First-principles data

## Cd6SeS3Te2 in C2, +1.2% shear strain between [100] and [010]
r2SCAN meta-GGA results
energy relative to the unstrained cell: 0.277 meV/atom
shear stress: 0.255 GPa

## HfTa5C6 in #164
PET-OMat-S (machine-learned potential) results
formation energy: -0.72 eV per atom

## Mg3NBi in #221, at 10 GPa
PET-OMat-S+D3(BJ) (machine-learned potential) results
mean lattice thermal conductivity at 300 K: 10.63 W/(m K)
mean lattice thermal conductivity at 300 K with a single isotope of each element: 11.04 W/(m K)

## CsTlO2 in R-3m, -2.25% biaxial strain in the (0001) plane
r2SCAN meta-GGA results
energy relative to the unstrained cell: 11.11 meV/atom
mean in-plane stress, positive in tension: -4.491 GPa

## Cd2SnSiAs4 in I-4
r2SCAN meta-GGA results
lattice constant a: 6.025 Å
lattice constant c: 11.50 Å
density: 5.339 g/cm³
mean distance to the nearest neighbour: 2.471 Å

## MgZn4S4Te in #160
PET-MAD-S 1.6+D3(BJ) (machine-learned potential) results
volume: 21.5 Å³ per atom

## Sr2SSe in #123, -0.75% isotropic strain within the (110) plane
HSE06 hybrid DFT results
theoretical smallest direct gap: 3.227 eV

## LiFeF4 in #65, +1.6% [100] uniaxial strain
GGA-PBEsol results
highest zone-centre vibration of the computed cell: 516.8 cm⁻¹
largest spin moment on one atom: 3.924 μB
energy relative to the unstrained cell: 1.278 meV/atom
uniaxial stress, positive in tension: 2.289 GPa